At the r²SCAN+rVV10 level, MgCs2SiS4 (#70) shows a quadrupole coupling size (Mg) of 4.94 MHz, a highest NQR line (Mg) of 1.47 MHz, a field gradient Vzz (Si) of -0.21 ×10²¹ V/m², a field gradient's asymmetry (Si) of 0.48, a field gradient Vzz (S) of 10.5 ×10²¹ V/m² and a field gradient's asymmetry (S) of 0.20.